* gaseous SnMe3(NH2), name: amidotrimethyltin: PBE0-D3(BJ)//ωB97X-D3(BJ) (remark: not checked against measurements; the ion is at best metastable) adiabatic electron affinity Eea -0.52 eV, vertical electron detachment energy of the anion 0.66 eV
* amorphous Si3N4, surface groups: 4.3 NH2/nm² + 4.3 NH/nm², reaction [C4H10N]H* + RuO4 → [C4H10N]ORuO2(OH)* at a full inhibitor layer of butylamine (bound by BuNH2 → C4H11N*; 1.7 per nm²), less one molecule per cell,, surface cell area 1.16 nm²: r2SCAN+rVV10 (remark: an unconfirmed saddle; one patch of a glass that a learned potential made; the slab has a lower form) TS bond length of the reacting H–O pair 1.16 Å, TS bond length of the reacting C–O pair 2.63 Å, TS bond length of the reacting C–H pair 1.41 Å